Simulation summary

Compound & Space group & System & Method & Remark & Result & measured \\
\hline
Sc4Pd2Ag & R-3m & (0001) surface, 14.8 Å film & HSE06 & - & density of states within about 0.2 eV of the Fermi level 0.702 states/eV per atom & - \\
YScMn$_2$CSi$_2$ & #8 & (010) facet, slab thickness = 9.2 Å & HSE06 & doubtful: it includes the strain energy of another functional's geometry & surface energy 1.62 J/m² & - \\
intermetallic Pd$_5$Ag$_3$ & #69 & (110) facet, slab thickness = 6.8 Å & PET-MAD-S 1.6 (machine-learned potential) & - & surface energy 1.27 J/m² & - \\
zinc indium tin antimonide ZnIn$_2$SnSb$_4$ & #121 & (100) facet, slab thickness = 16.0 Å & LDA & - & ionization potential 4.91 eV & - \\
SnGe$_{14}$C & #156 & neutral V$_\text{C}$ defect, 64 atoms per supercell, pure elements as reference & LDA & doubtful: it includes the strain energy of another functional's geometry & defect formation energy -3.19 eV & - \\
triclinic CuWO$_4$ & - & - & HSE06 & not the ground state; doubtful & computed widest gap near the Fermi level 2.929 eV & band gap = 2.25 eV \\
intermetallic Nb$_6$FeRh & #200 & neutral Fe$_\text{Rh}$ defect, 32 atoms per supercell, pure elements as reference & PBEsol & - & defect formation energy 0.94 eV & - \\
Sr$_2$TeBr$_2$ & #164 & (11$\bar{2}$0) facet, slab thickness = 4.7 Å & PBEsol & - & computed smallest direct gap 2.417 eV & - \\
InSb$_2$Se & #160 & 2D sheet, 2 ML & LDA & - & density of states within about 0.2 eV of the Fermi level 0.384 states/eV per atom & - \\
palladium gold tin antimonide Pd$_3$AuSn$_2$Sb$_6$ & #148 & Cu$_\text{Pd}$ defect, substituted fraction x = 1/6 & HSEsol & - & density of states within about 0.4 eV of the Fermi level 0.365 states/eV per atom & - \\
intermetallic Fe$_6$Co$_2$PdNi$_3$ & #10 & - & PBEsol & doubtful & density of states within about 0.4 eV of the Fermi level 1.048 states/eV per atom; spin polarisation near the Fermi level -28.50 % & - \\
MgZn6Te7 & R3m & neutral Te interstitial, 42-atom cell & mBEEF & - & computed widest gap near the Fermi level 1.752 eV; computed gap between filled and empty levels 1.752 eV & - \\
H2P2ZrO6 & - & N substituting for O in a sheet, 1 in 18 & HSE06 & doubtful & computed widest gap near the Fermi level 2.733 eV & - \\
NbSn2 & I4/mcm & - & PBEsol & - & computed band gap 0.00 eV & NbSn2 (Fddd): band gap = 0 eV (a metal, no gap) \\
intermetallic MnPd$_2$Ga & #139 & (100) facet, slab thickness = 5.9 Å & r2SCAN & - & net moment 1.16 μB per atom & - \\
palladium nickel germanide PdNiGe & #129 & neutral N$_\text{i}$ defect, 24 atoms per supercell, pure elements as reference & PBEsol & - & defect formation energy 3.81 eV & - \\
D0c AlPt3 & - & Bi incorporated on the Al sublattice, 1/8 substitution & PET-MAD-S 1.6 (machine-learned potential) & - & substitution energy 2.94 eV & - \\
lanthanum palladium germanide La$_3$PdGe$_3$ & #44 & neutral V$_\text{La}$ defect (next to 5 Ge and 2 Pd), cell size N$_{atoms}$ = 35 & r2SCAN+SOC & - & density of states within about 0.4 eV of the Fermi level 0.646 states/eV per atom & - \\
Cs$_2$SeS$_2$ & #36 & Cl$_\text{S}$ defect, substituted fraction x = 1/12 & HSE06 & - & lattice constant a 7.990 Å; lattice constant b 11.07 Å; lattice constant c 8.357 Å; mean distance from the doped site to its nearest neighbour 3.343 Å; change in volume per atom 0.653 % & - \\
molybdenum nickel silicide MoNi$_2$Si$_2$ & #127 & (100) facet, slab thickness = 6.7 Å & HISS & - & computed band gap 0.00 eV & - \\
intermetallic Mg$_2$Pd$_4$AuBi & #166 & (11$\bar{2}$0) facet, slab thickness = 11.3 Å & PBEsol & - & work function 4.35 eV & - \\
SnBr2 & P-3m1 & sheet, 4 layers & MS2 & - & ionization potential 6.38 eV & - \\
Fe5AgGe2 & Pn-3m & far pair & SCAN & - & density of states within about 0.4 eV of the Fermi level 0.692 states/eV per atom; spin polarisation near the Fermi level -49.22 %; net spin moment of the cell 25.98 μB; largest spin moment on one atom 2.789 μB & - \\
magnesium lead sulfide MgPbS$_2$ & #166 & - & HSE06 & - & computed band gap 1.39 eV & - \\
tantalum titanium tin selenide TaTi$_2$Sn$_2$Se$_{10}$ & #156 & neutral V$_\text{Ti}$ defect (site 1 of 2), cell size N$_{atoms}$ = 45 & rVV10 & - & density of states within about 0.4 eV of the Fermi level 0.337 states/eV per atom & - \\
zirconium tungsten oxide ZrW$_2$O$_8$ & #12 & - & PBEsol & - & energy of formation -2.51 eV per atom & - \\
Nb2CSe2 & P-3m1 & - & HSE06+D3(BJ) & - & density of states within about 0.4 eV of the Fermi level 0.170 states/eV per atom & - \\
strontium hexaferrite (SrFe$_{12}$O$_{19}$) & - & - & r2SCAN & doubtful: the average over energy may be far from the value at the Fermi level itself, and can even change the other way & density of states within about 0.4 eV of the Fermi level 0.304 states/eV per atom; spin polarisation near the Fermi level -15.24 % & - \\
intermetallic Ti$_6$TaCo$_5$ & #71 & neutral V$_\text{Co}$ defect (site 1 of 3), 24 atoms per supercell, pure elements as reference & r2SCAN & doubtful: it includes the strain energy of another functional's geometry & defect formation energy 2.21 eV & - \\
scandium nickel arsenide Sc$_2$NiAs & #38 & (010) facet, slab thickness = 9.1 Å & r2SCAN & - & surface energy 1.74 J/m² & - \\
Hg$_4$SiSe$_6$ & #9 & neutral V$_\text{Si}$ defect, cell size N$_{atoms}$ = 44 & HSE06 & - & mean outward shift of the defect site's first shell of neighbours -0.367 Å; largest shift of a host atom 1.294 Å & - \\
intermetallic CaNi$_2$ & #194 & - & PBEsol & - & lattice constant a 4.988 Å; lattice constant c 8.234 Å & - \\